Computed values

MgNiO2 in R-3m, +2.4% biaxial strain in the (0001) plane by PW91 → net magnetic moment μ 0.00 μ_B/atom
Au₂CuIn₃Sn₆ in P3m1 by BLYP → DOS within ~0.4 eV of E_F 0.443 states/eV per atom
CoFeNi in Imm2, uniaxial strain ∥ [010]: -1% by DFT (PBEsol) → lattice parameter a 2.456 Å, b 3.480 Å, lattice parameter c 7.483 Å, mass density 9.009 g/cm3, avg. NN distance r_NN 2.456 Å, minimum distance from Fe to its nearest neighbors 2.456 Å
AlN by HSE06 hybrid DFT → theoretical VBM–CBM gap 5.75 eV; vs observed: band gap 6.3 eV (direct)
MoReS₃Se in P3m1 by r2SCAN+rVV10 → net magnetic moment μ 0.14 μ_B/atom
ordered Ge₀.₃Si₀.₇ in Imm2, (001) biaxial strain, ε = +3% by r2SCAN meta-GGA → lattice parameter a 4.013 Å, b 20.04 Å, lattice parameter c 5.381 Å, mass density 3.182 g/cm3, avg. NN distance r_NN 2.395 Å, minimum distance from Ge to its nearest neighbors 2.426 Å
InGa3As2Sb2 in Pm, -3% biaxial strain in the (001) plane by CHGNet 0.3.0+D3(BJ) (machine-learned potential) → atomic volume 26.4 A^3/atom
NbO₆Sr₂Zr in I4/m by DFT (PBEsol) → atomic volume 13.3 A^3/atom
ordered Si₀.₅Ge₀.₁₂₅Sn₀.₃₇₅ in Cm, (001) biaxial strain, ε = -4.5% by r2SCAN meta-GGA → distance from tin to the furthest atom in its first coordination sphere 2.698 Å, strain perpendicular to the (001) plane 3.656 %
PdPtS₄, nanosheet by DFT (PBE) → electron affinity χ 5.12 eV
LiAg3 in I4/mmm by rSCAN → theoretical VBM–CBM gap 0.00 eV
AsMg₂RbSe in I4̄m2 by r2SCAN meta-GGA → electron effective mass 0.18 m_0